formula & symmetry & system & theory & remark & energy of substitution [eV] \\
\hline
Zn2SnGeO6 & R3 & Ga substituting for Ge, 1 in 4 & DFT (PBE) & - & 1.11 \\
Al3B5N8 & Cm & C substituting for N (site 4 of 6), 1 in 16 & DFT-LDA & doubtful: it includes the strain energy of another functional's geometry & 4.91 \\